Calculated properties

## InGa2AlP4 (space group Pm), substitutional Pb impurity at the In site, 1 in every 4 substituted
r²SCAN+SOC results
ΔE_sub: 2.10 eV

## Hf2Au2In (space group P42/mnm)
DFT (r2SCAN) results
average volume per atom: 19.9 Å3/atom

## HgMg2Te2Se (space group P3m1)
AM05 results
theoretical VBM–CBM gap: 0.59 eV

## Hf2SnS5Se, substitutional vanadium impurity at the Hf site (next to 6 S) in a sheet, 1 in every 6 substituted
DFT-PBEsol results
E_vac − E_F: 5.88 eV

## Ag5InSn (space group P4/mmm), neutral Sn vacancy, 28 atoms per supercell
DFT-PBEsol results
remark: doubtful
DOS near E_F (about ±0.4 eV): 0.355 states/eV per atom

## K2MnCl4Br2 (space group I4/mmm), substitutional Re impurity at the Mn site, 1 in every 4 substituted
OFR2 results
total spin moment m_s of the cell: 12 μ_B
largest atomic spin magnetic moment: 2.943 μ_B

## ZrTa5Mo6 (space group C2/m), neutral Ta vacancy (site 3 of 3), 24-atom supercell, referenced to the pure elements
r²SCAN+SOC results
remark: doubtful: it includes the strain energy of another functional's geometry
energy of formation: 4.89 eV

## HfZrGe2As2 (space group P4mm), neutral Xe interstitial, 24-atom cell, from the pure elements
SCAN+rVV10 results
remark: doubtful: it includes the strain energy of another functional's geometry
energy of formation: 7.87 eV

## AlB2-type BaGa2(11-20), 8.7 Å thick film
hybrid DFT (HSE06) results
E_vac − E_F: 2.99 eV

## Cd2GeTe4 (space group I-42m)
hybrid DFT (HSE06) results
calculated density: 5.365 g/cm^3
mean nearest-neighbour distance: 2.665 Å
average distance between Cd and its 4 nearest neighbours: 2.847 Å

## γ-CuTi-type TiAg, substitutional W impurity at the Ti site, 1 in every 16 substituted
DFT (r2SCAN) results
cell parameter a: 2.880 Å
c: 8.222 Å
doped-site bond distance d_avg, averaged over the 12 nearest neighbours: 2.858 Å
relative change in volume per atom: -0.572 %

## In5Ga2P5As2 (space group Imm2), substitutional Sb impurity at the As site (next to 4 In), 1 in every 4 substituted
GW (G₀W₀@r²SCAN) results
theoretical largest E_g near the Fermi energy: 0.902 eV
theoretical HOMO-LUMO gap: 0.902 eV

## La4YIn5(110) (space group P4/mmm), 10.8 Å thick film
DFT-PBEsol results
E_surf: 0.89 J m⁻²

## BiCrS3 (space group P-1)
DFT (r2SCAN) results
largest atomic spin magnetic moment: 2.962 μ_B

## CaZnTeO5 (space group C2/c)
DFT-PBEsol results
formation energy: -1.77 eV/atom

## BaIr2In5(100) (space group Immm), 8.7 Å thick film
DFT (r2SCAN) results
theoretical VBM–CBM gap: 0.00 eV

## LaPtSi2 (space group C2/c), substitutional Ni impurity at the Si site (3-fold site), 1 in every 16 substituted
hybrid DFT (HSE06) results
DOS near E_F (about ±0.4 eV): 0.322 states/eV per atom

## La2Pd2Cu (space group Immm), (100) surface, 9.1 Å film
DFT (r2SCAN) results
E_vac − E_F: 2.94 eV

## Pd2Sn (space group P-62m)
BEEF-vdW results
remark: doubtful
DOS near E_F (about ±0.2 eV): 0.290 states/eV per atom

## CaIrP(100) (space group I41md), 8.3 Å thick film
DFT (r2SCAN) results
DOS near E_F (about ±0.2 eV): 0.428 states/eV per atom

## Si2Se, neutral Si-on-Se antisite defect in a sheet, 24 atoms per supercell
optPBE-vdW results
electron affinity χ: 4.72 eV

## MgY3Ir3Zn2 (space group Amm2), (010) surface, 6.1 Å film
DFT (r2SCAN) results
mean nearest-neighbour distance: 2.689 Å
vertical distance between the film's topmost and bottommost nuclei: 4.844 Å
minimum nearest-neighbour distance: 2.606 Å

## BaCu2O2 (space group I41/amd), substitutional Sr impurity at the Ba site, 1 in every 6 substituted
DFT-PBEsol results
remark: doubtful: it includes the strain energy of another functional's geometry
ΔE_sub: -0.18 eV

## NbPd3Zn2(110) (space group P4/mmm), 4.0 Å thick film
DFT-PBEsol results
E_vac − E_F: 4.54 eV